Simulation summary

[r2SCAN+rVV10] V7W2Mo2(001) slab (space group C2/m), t_film = 17.1 Å: electronic DOS in a window of about ±0.2 eV centered on the Fermi energy = 0.933 states/eV per atom
[MS0] Co2PdSi2 (space group P4/mbm), Bi on the Si site, 1 out of 12 (remark: doubtful: it includes the strain energy of another functional's geometry): ΔE_sub = 3.61 eV